| Compound | Case | Method | Remark | Result |
|---|---|---|---|---|
| [FeCl5(H2O)]²⁻(aq) + Cl⁻(aq) ⇌ [FeCl6]³⁻(aq) + H2O | - | LC-ωPBE-D3(BJ)/SMD//B3LYP-D4 with no outer waters | the same calculation in ωB97M-V/SMD missed its lab check; the method's mean absolute error on like measurements is 8.8 log units | log10 of the binding constant at 25 °C -4.9 |
| substitution of H2O in [TiCl2(H2O)4]²⁺ by Cl⁻ to give [TiCl3(H2O)3]⁺ in water | - | ωB97M-V/SMD//B3LYP-D4 with no outer waters | this method missed its lab check; the method's mean absolute error on like measurements is 8.1 log units | log10 of the binding constant at 25 °C 15.4; standard Gibbs energy of reaction at 25 °C -87.7 kJ/mol |
| complex formation equilibrium NH3 + [Ni(NH3)2(H2O)4]²⁺ ⇌ [Ni(NH3)3(H2O)3]²⁺ + H2O in aqueous medium | - | ωB97M-V/SMD//B3LYP-D4 with no outer waters | this method missed its lab check; the method's mean absolute error on like measurements is 8.1 log units | log10 of the binding constant at 25 °C 4.0; standard Gibbs energy of reaction at 25 °C -22.9 kJ/mol |
| aqueous-phase complex formation equilibrium [Fe(H2O)6]³⁺ + C6H4N3⁻ ⇄ [Fe(C6H5N3)(OH)(H2O)4]²⁺ + H2O | ligand, in any protonation state: benzotriazole | PBE0-D3(BJ)/SMD//B3LYP-D4 with 12 explicit outer waters | the same calculation in ωB97M-V/SMD missed its lab check; the method's mean absolute error on like measurements is 2.2 log units; a structure keeps a stray imaginary mode | log10 of the binding constant at 25 °C 6.3 |
| reaction [Mg(H2O)6]²⁺ + C6H5O7³⁻ ⇌ [Mg(C6H5O7)(H2O)3]⁻ + 3 H2O in aqueous solution | ligand, in any protonation state: citrate | ωB97M-V/SMD//B3LYP-D4 with 12 explicit outer waters | this method missed its lab check; the method's mean absolute error on like measurements is 1.8 log units | log10 of the binding constant at 25 °C 11.2; standard Gibbs energy of reaction at 25 °C -64.2 kJ/mol |
| the aqueous equilibrium [Al(H2O)6]³⁺ + C6H6NO6³⁻ ⇌ [Al(C6H6NO6)(H2O)2] + 4 H2O | ligand, in any protonation state: nitrilotriacetate | ωB97M-V/SMD//B3LYP-D4 with 12 explicit outer waters | this method missed its lab check; the method's mean absolute error on like measurements is 1.8 log units | log10 of the binding constant at 25 °C 22.7; standard Gibbs energy of reaction at 25 °C -129.3 kJ/mol |
| formation of [Au(C3H4N2)(OH)] from [Au(H2O)2]⁺ and C3H3N2⁻ in aqueous solution with loss of H2O | ligand, in any protonation state: pyrazole | ωB97M-V/SMD//B3LYP-D4 with 12 explicit outer waters | this method missed its lab check; the method's mean absolute error on like measurements is 1.8 log units | log10 of the binding constant at 25 °C 17.0; standard Gibbs energy of reaction at 25 °C -96.9 kJ/mol |
| reaction [HfF(H2O)7]³⁺ + F⁻ ⇌ [HfF2(H2O)6]²⁺ + H2O in aqueous solution | - | DLPNO-CCSD(T)/CBS//B3LYP-D4 plus ωB97M-V/SMD solvation with no outer waters | the same calculation in ωB97M-V/SMD missed its lab check; the method's mean absolute error on like measurements is 9.5 log units | log10 of the binding constant at 25 °C 29.5 |
| binding of F⁻ to [BiF4(H2O)]⁻ in water to give [BiF5]²⁻ and H2O | - | ωB97M-V/SMD//B3LYP-D4 with 12 explicit outer waters plus a DLPNO-CCSD(T) correction found without them | the same calculation in ωB97M-V/SMD missed its lab check; the method's mean absolute error on like measurements is 2.3 log units | log10 of the binding constant at 25 °C 0.5 |
| formation of [Pb(HO2)(H2O2)(OH)] and 3 H2O from [Pb(HO2)(H2O)4]⁺ and HO2⁻ in aqueous solution | ligand, in any protonation state: peroxide | LC-ωPBE-D3(BJ)/SMD//B3LYP-D4 with no outer waters | the same calculation in ωB97M-V/SMD missed its lab check; the method's mean absolute error on like measurements is 8.8 log units | log10 of the binding constant at 25 °C 13.1 |
| substitution of H2O in [VF(H2O)5]²⁺ by F⁻ to give [VF2(H2O)4]⁺ in water | - | ωB97M-V/C-PCM//B3LYP-D4 with no outer waters | the same calculation in ωB97M-V/SMD missed its lab check | log10 of the binding constant at 25 °C 26.3 |
| complex formation equilibrium NH3 + [Zn(NH3)(H2O)5]²⁺ ⇌ [Zn(NH3)2(H2O)4]²⁺ + H2O in aqueous medium | - | r2SCAN-D4/SMD//B3LYP-D4 with no outer waters | the same calculation in ωB97M-V/SMD missed its lab check; the method's mean absolute error on like measurements is 8.8 log units | log10 of the binding constant at 25 °C 4.1 |
| the aqueous equilibrium [Cu(H2O)6]²⁺ + CH5N ⇌ [Cu(CH5N)(H2O)5]²⁺ + H2O | ligand, in any protonation state: methylamine | LC-ωPBE-D3(BJ)/SMD//B3LYP-D4 with no outer waters | the same calculation in ωB97M-V/SMD missed its lab check; the method's mean absolute error on like measurements is 8.8 log units | log10 of the binding constant at 25 °C 8.9 |
| reaction [Ga(H2O)6]³⁺ + I⁻ ⇌ [GaI(H2O)5]²⁺ + H2O in aqueous solution | - | ωB97M-V/SMD//B3LYP-D4 with no outer waters | this method missed its lab check; the method's mean absolute error on like measurements is 8.1 log units | log10 of the binding constant at 25 °C 4.6; standard Gibbs energy of reaction at 25 °C -26.3 kJ/mol |
| substitution of H2O in [CrF(H2O)5]²⁺ by F⁻ to give [CrF2(H2O)4]⁺ in water | - | r2SCAN-D4/SMD//B3LYP-D4 with 12 explicit outer waters | the same calculation in ωB97M-V/SMD missed its lab check; the method's mean absolute error on like measurements is 1.9 log units | log10 of the binding constant at 25 °C 2.9 |
| reaction of [ZnF(H2O)5]⁺ with F⁻ in water to give dissolved [ZnF2(H2O)4] and H2O | - | r2SCAN-D4/SMD//B3LYP-D4 with no outer waters | the same calculation in ωB97M-V/SMD missed its lab check; the method's mean absolute error on like measurements is 8.8 log units | log10 of the binding constant at 25 °C 12.4 |
| aqueous-phase complex formation equilibrium [Fe(H2O)6]³⁺ + NCS⁻ ⇄ [Fe(NCS)(H2O)5]²⁺ + H2O | ligand, in any protonation state: thiocyanate | ωB97M-V/SMD//B3LYP-D4 with 12 explicit outer waters | this method missed its lab check; the method's mean absolute error on like measurements is 1.8 log units | log10 of the binding constant at 25 °C 0.6; standard Gibbs energy of reaction at 25 °C -3.7 kJ/mol |
| complex formation equilibrium C3H4N2 + [Hg(H2O)6]²⁺ ⇌ [Hg(C3H4N2)(H2O)5]²⁺ + H2O in aqueous medium | ligand, in any protonation state: imidazole | r2SCAN-D4/SMD//B3LYP-D4 with no outer waters | the same calculation in ωB97M-V/SMD missed its lab check; the method's mean absolute error on like measurements is 8.8 log units | log10 of the binding constant at 25 °C 7.9 |
| reaction of [Ni(H2O)6]²⁺ with C2H4NO2⁻ in water to give [Ni(C2H4NO2)(H2O)4]⁺ and 2 H2O | ligand, in any protonation state: acetohydroxamate | LC-ωPBE-D3(BJ)/SMD//B3LYP-D4 with no outer waters | the same calculation in ωB97M-V/SMD missed its lab check; the method's mean absolute error on like measurements is 8.8 log units; a structure keeps a stray imaginary mode | log10 of the binding constant at 25 °C 18.0 |
| complexation equilibrium [Ni(H2O)6]²⁺ + C2H3N4⁻ ⇌ [Ni(C2H4N4)(OH)(H2O)4]⁺ + H2O in water | ligand, in any protonation state: 3-amino-1,2,4-triazole | r2SCAN-D4/SMD//B3LYP-D4 with no outer waters | the same calculation in ωB97M-V/SMD missed its lab check; the method's mean absolute error on like measurements is 8.8 log units | log10 of the binding constant at 25 °C 12.0 |
| aqueous complexation reaction [Ga(NH3)5(H2O)]3+ + NH3 = [Ga(NH3)6]3+ + H2O | - | r2SCAN-D4/SMD//B3LYP-D4 with 12 explicit outer waters | the same calculation in ωB97M-V/SMD missed its lab check; the method's mean absolute error on like measurements is 1.9 log units | log10 of the binding constant at 25 °C 1.9 |
| solution-phase equilibrium SO4²⁻ + [Pd(H2O)4]²⁺ ⇌ [Pd(SO4)(H2O)3]⁰ + H2O (solvent: water) | ligand, in any protonation state: sulfate | DLPNO-CCSD(T)/CBS//B3LYP-D4 plus ωB97M-V/SMD solvation with no outer waters | the same calculation in ωB97M-V/SMD missed its lab check; the method's mean absolute error on like measurements is 9.5 log units | log10 of the binding constant at 25 °C 17.7 |
| displacement of 2 H2O from [Pd(H2O)4]²⁺(aq) by C2O4²⁻(aq) to form [Pd(C2O4)(H2O)2](aq) | ligand, in any protonation state: oxalate | ωB97M-V/SMD//B3LYP-D4 with 12 explicit outer waters plus a DLPNO-CCSD(T) correction found without them | the same calculation in ωB97M-V/SMD missed its lab check; the method's mean absolute error on like measurements is 2.3 log units; a structure keeps a stray imaginary mode | log10 of the binding constant at 25 °C 13.0 |
| MnCl2(H2O)4(aq) + Cl⁻ = MnCl3(H2O)2⁻ + 2 H2O | - | ωB97M-V/SMD//B3LYP-D4 with 12 explicit outer waters | this method missed its lab check; the method's mean absolute error on like measurements is 1.8 log units | log10 of the binding constant at 25 °C -3.8; standard Gibbs energy of reaction at 25 °C 21.5 kJ/mol |
| the aqueous equilibrium [Mn(H2O)6]²⁺ + C2H7NO ⇌ [Mn(C2H7NO)(H2O)4]²⁺ + 2 H2O | ligand, in any protonation state: ethanolamine | PBE0-D3(BJ)/SMD//B3LYP-D4 with 12 explicit outer waters | the same calculation in ωB97M-V/SMD missed its lab check; the method's mean absolute error on like measurements is 2.2 log units; a structure keeps a stray imaginary mode | log10 of the binding constant at 25 °C 3.7 |
| complexation equilibrium [Zn(H2O)6]²⁺ + H2PO4⁻ ⇌ [Zn(H2PO4)(H2O)5]⁺ + H2O in water | ligand, in any protonation state: phosphate | ωB97M-V/SMD//B3LYP-D4 with 12 explicit outer waters | this method missed its lab check; the method's mean absolute error on like measurements is 1.8 log units | log10 of the binding constant at 25 °C 0.8; standard Gibbs energy of reaction at 25 °C -4.4 kJ/mol |
| the aqueous equilibrium [Cu(H2O)6]²⁺ + H2NSO3⁻ ⇌ [Cu(H2NSO3)(H2O)5]⁺ + H2O | ligand, in any protonation state: sulfamate | ωB97M-V/SMD//B3LYP-D4 with no outer waters | this method missed its lab check; the method's mean absolute error on like measurements is 8.1 log units | log10 of the binding constant at 25 °C 3.5; standard Gibbs energy of reaction at 25 °C -20.3 kJ/mol |
| reaction [Mn(H2O)6]³⁺ + F⁻ ⇌ [MnF(H2O)5]²⁺ + H2O in aqueous solution | - | PBE0-D3(BJ)/SMD//B3LYP-D4 with 12 explicit outer waters | the same calculation in ωB97M-V/SMD missed its lab check; the method's mean absolute error on like measurements is 2.2 log units | log10 of the binding constant at 25 °C 5.4 |
| formation of [Cu(CH2N5)2(H2O)3] and 2 H2O from [Cu(CH2N5)(H2O)5]⁺ and CH2N5⁻ in aqueous solution | ligand, in any protonation state: 5-aminotetrazolate | LC-ωPBE-D3(BJ)/SMD//B3LYP-D4 with no outer waters | the same calculation in ωB97M-V/SMD missed its lab check; the method's mean absolute error on like measurements is 8.8 log units | log10 of the binding constant at 25 °C 9.7 |
| aqueous-phase complex formation equilibrium [Ga(H2O)6]³⁺ + HS⁻ ⇄ [Ga(HS)(H2O)5]²⁺ + H2O | ligand, in any protonation state: sulfide | LC-ωPBE-D3(BJ)/SMD//B3LYP-D4 with no outer waters | the same calculation in ωB97M-V/SMD missed its lab check; the method's mean absolute error on like measurements is 8.8 log units | log10 of the binding constant at 25 °C 19.1 |
| reaction of [Cu(H2O)6]²⁺ with C3H6NO2⁻ in water to give [Cu(C3H6NO2)(H2O)4]⁺ and 2 H2O | ligand, in any protonation state: β-alaninate | PBE0-D3(BJ)/SMD//B3LYP-D4 with 12 explicit outer waters | the same calculation in ωB97M-V/SMD missed its lab check; the method's mean absolute error on like measurements is 2.2 log units | log10 of the binding constant at 25 °C 11.5 |
| the aqueous equilibrium [InCl5(H2O)]²⁻ + Cl⁻ ⇌ [InCl6]³⁻ + H2O | - | ωB97M-V/SMD//B3LYP-D4 with 12 explicit outer waters | this method missed its lab check; the method's mean absolute error on like measurements is 1.8 log units | log10 of the binding constant at 25 °C -3.9; standard Gibbs energy of reaction at 25 °C 22.5 kJ/mol |